tetragonal Au2PtIn in I4/mmm | HSE06 hybrid DFT | density of states within about 0.2 eV of the Fermi level 0.305 states/eV per atom | mean Fermi velocity 11.67 10⁵ m/s
ScAl2 in P63/mmc | BEEF-vdW | volume 18.1 Å³ per atom
MgCd4Te5 in I-4m2 | PET-OMat-S (machine-learned potential) | bulk modulus 35 GPa
orthorhombic Nb3Pb in Cmcm | GGA-PBEsol | density of states within about 0.2 eV of the Fermi level 0.841 states/eV per atom
cubic ScLaCuGa in F-43m | HSE06 hybrid DFT | formation energy -0.40 eV per atom
KHSe in R3m | r2SCAN meta-GGA | lowest optical phonon at the zone centre (negative if imaginary) 91.34 cm⁻¹
cubic Na3TeF in Pm-3m, under an applied pressure of 2 GPa | GW (G₀W₀@LDA) | calculated smallest direct gap 4.406 eV
orthorhombic SnSi2Ge3 in Imm2 | r2SCAN+rVV10 | mean electron effective mass 0.26 electron masses